Calculations on hexagonal Be1 Ru1 Ta1 (space group P-62m, no. 189) with DFT (r2SCAN) yield a ⟨V_Bader⟩(Ta) of 14.0 Å^3, a ⟨V_Bader⟩(Ru) of 21.3 Å^3 and a ⟨V_Bader⟩(Be) of 3.4 Å^3.
With r²SCAN+rVV10, we obtain for orthorhombic Ba2 Bi1 Mn1 S5 (space group Cmc21, no. 36) a dNN(Mn–S) of 2.21 angstrom, a dNN(Bi–S) of 2.57 angstrom and a dNN(Ba–S) of 3.14 angstrom.
Calculations on orthorhombic Co2 Sc2 Ti1 (space group Immm, no. 71) with DFT (r2SCAN) yield a ΔEf of -0.18 eV/atom.
With DFT (r2SCAN), we obtain for tetragonal Mo4 V5 (space group I4/mmm, no. 139) a number of electrons in occupied 3d states per V atom of 3.9, an EF-referenced center of mass of the occupied V 3d partial DOS of -1.47 eV, a number of electrons in occupied 4d states per Mo atom of 5.4 and an EF-referenced center of mass of the occupied Mo 4d partial DOS of -2.25 eV.